According to r²SCAN, orthorhombic dicalcium silicide in Pnma (under +5.4% shear between [100] and [010]) has a calculated E<sub>gap</sub> of 0.53 eV. Measurements on unstrained Ca2Si (Pnma) find a band gap of 0.9 eV (298 K, from conductivity slope or optical absorption edge, not stated which).